Task: estimate the PBEsol ΔSCF on r2SCAN+rVV10 geometries result for an I atom (bonded to Al of the surface) of reacted HfI4 (split into HfI3 (on Al and O) and I (on Al)) on bare α-Al2O3(0001) (coverage 0.73 per nm²) (remark: not checked against measurements; other products may be lower).
Answer: core-level I 3d5/2 binding-energy shift (relative to I bonded to Hf in gaseous HfI4) -2.61 eV

Q: What does PBEsol ΔSCF on r2SCAN+rVV10 geometries give for an I atom (bonded to Si; accepting an H bond from O) of intact adsorbed SiH2I2 on OH-terminated amorphous InGaZnO₄ (6.9 OH nm⁻²) (adsorbate coverage of 0.86 per nm²) (remark: not checked against measurements; one small patch, and a learned potential made the glass; the surface is metastable, as it has a lower form; at best metastable, as a reacted form is lower)?
A: The core-level I 3d5/2 binding-energy shift (relative to I bonded to Si in gaseous SiH2I2) is -1.30 eV.

Task: estimate the RPBE ΔSCF on r2SCAN+rVV10 geometries result for an I atom (bonded to Hf) of intact adsorbed HfI4 on 0.5 ML O(3-fold hollow)/Mo(110)-(2×1) (adsorbate coverage of 0.89 per nm²) (remark: not checked against measurements; a charge-transfer final state, so the main line may lie higher).
Answer: core-level I 3d5/2 binding-energy shift (relative to I bonded to Hf in gaseous HfI4, after adding the adsorbate-free surface's work function) -1.93 eV

Q: What does RPBE ΔSCF on r2SCAN+rVV10 geometries give for an I atom (in I3Ti; bonded to Ti, and to Ni of the surface) of reacted TiI4 (split into I3Ti (on Ni) and I (on Al and Ni)) on pristine NiAl(110) (adsorbate coverage of 1.08 per nm²) (remark: not checked against measurements; other products may be lower)?
A: The core-level I 3d5/2 binding-energy shift (relative to I bonded to Ti in gaseous titanium tetraiodide, after adding the adsorbate-free surface's work function) is -1.65 eV.

Q: What does r2SCAN ΔSCF on r2SCAN+rVV10 geometries give for an I atom (bonded to Zr, and to Cu of the surface; one of 2 alike) of intact adsorbed ZrI4 on clean (111) surface of copper (adsorbate coverage of 1.14 per nm²) (remark: not checked against measurements)?
A: The core-level I 3d5/2 binding-energy shift (relative to I bonded to Zr in gaseous ZrI4, after adding the adsorbate-free surface's work function) is -1.74 eV, the initial-state part of the I 3d5/2 shift (relative to I bonded to Zr in gaseous ZrI4, after adding the adsorbate-free surface's work function) is 0.46 eV and the final-state (screening) part of the I 3d5/2 shift (relative to I bonded to Zr in gaseous ZrI4, after adding the adsorbate-free surface's work function) is -2.20 eV.

Q: What does HSE06 ΔSCF on r2SCAN+rVV10 geometries give for an I atom (in a molecule with no bond to the surface; bonded to C; accepting 2 H bonds from O) of intact adsorbed EtI on OH-terminated amorphous SiO₂ (4.1 OH nm⁻²) (adsorbate coverage of 0.69 per nm²) (remark: not checked against measurements; one small patch, and a learned potential made the glass; the surface is metastable, as it has a lower form)?
A: The core-level I 3d5/2 binding-energy shift (relative to I bonded to C in gaseous EtI) is -0.22 eV.

Q: What does PBEsol ΔSCF on r2SCAN+rVV10 geometries give for an I atom (bonded to 3 Ir of the surface; accepting an H bond from O) of reacted HI (split into I (on Ir) and H (on O)) on Ir(111), with a quarter layer of O in fcc hollows (2×2) (coverage 0.98 per nm²) (remark: not checked against measurements; other products may be lower)?
A: The core-level I 3d5/2 binding-energy shift (relative to I bonded to H in gaseous HI, after adding the adsorbate-free surface's work function) is -2.03 eV.

Task: estimate the PBEsol ΔSCF on r2SCAN+rVV10 geometries result for an I atom (in ISi; bonded to Si) of reacted SiI4 (split into ISi (on Ru) and 3 × I (on Ru)) on pristine RuAl(110) (adsorbate coverage of 1.00 per nm²) (remark: not checked against measurements; other products may be lower; a charge-transfer final state, so the main line may lie higher).
Answer: core-level I 3d5/2 binding-energy shift (relative to I bonded to Si in gaseous SiI4, after adding the adsorbate-free surface's work function) -2.05 eV

Task: estimate the r2SCAN ΔSCF on r2SCAN+rVV10 geometries result for an I atom (bonded to Si, and to Si of the surface) of intact adsorbed SiH2I2 on clean Si(100)-p(2×2) surface with asymmetric dimers (adsorbate coverage of 0.85 per nm²) (remark: not checked against measurements; at best metastable, as a reacted form is lower).
Answer: core-level I 3d5/2 binding-energy shift (relative to I bonded to Si in gaseous SiH2I2) -0.60 eV, initial-state part of the I 3d5/2 shift (relative to I bonded to Si in gaseous SiH2I2) 1.56 eV and final-state (screening) part of the I 3d5/2 shift (relative to I bonded to Si in gaseous SiH2I2) -2.16 eV

Task: estimate the RPBE ΔSCF on r2SCAN+rVV10 geometries result for an I atom (bonded to H, and to Ru of the surface) of intact adsorbed HI on clean (0001) surface of ruthenium (adsorbate coverage of 0.99 per nm²) (remark: not checked against measurements; at best metastable, as a reacted form is lower).
Answer: core-level I 3d5/2 binding-energy shift (relative to I bonded to H in gaseous HI, after adding the adsorbate-free surface's work function) -2.02 eV

Q: What does PBEsol ΔSCF on r2SCAN+rVV10 geometries give for an I atom (in I2Si; bonded to Si, and to Ni of the surface; one of 2 alike) of reacted SiI4 (split into I2Si (on Ni and Si) and 2 × I (on Ni and Si)) on clean NiSi(010) surface (indexed in Pnma with b as the shortest axis) (adsorbate coverage of 0.89 per nm²) (remark: not checked against measurements; the thin slab distorts; the surface is metastable, as it has a lower form; other products may be lower)?
A: The core-level I 3d5/2 binding-energy shift (relative to I bonded to Si in gaseous SiI4, after adding the adsorbate-free surface's work function) is -2.10 eV.

Task: estimate the PBEsol ΔSCF on r2SCAN+rVV10 geometries result for an I atom (bonded to Hf of the surface; accepting an H bond from O) of reacted HI (split into I (on Hf) and H (on O)) on hydroxylated m-HfO₂(-111) with terminal and bridging OH coverages of 2.3 and 2.3 nm⁻² (adsorbate coverage of 0.76 per nm²) (remark: not checked against measurements; other products may be lower).
Answer: core-level I 3d5/2 binding-energy shift (relative to I bonded to H in gaseous HI) -3.83 eV

Q: What does r2SCAN ΔSCF on r2SCAN+rVV10 geometries give for an I atom (in ISi; bonded to Si) of reacted SiI4 (split into ISi (on Rh) and 3 × I (on Rh)) on bare Rh(111) (coverage 1.01 per nm²) (remark: not checked against measurements; other products may be lower; a charge-transfer final state, so the main line may lie higher)?
A: The core-level I 3d5/2 binding-energy shift (relative to I bonded to Si in gaseous SiI4, after adding the adsorbate-free surface's work function) is -1.82 eV and the final-state (screening) part of the I 3d5/2 shift (relative to I bonded to Si in gaseous SiI4, after adding the adsorbate-free surface's work function) is -2.12 eV.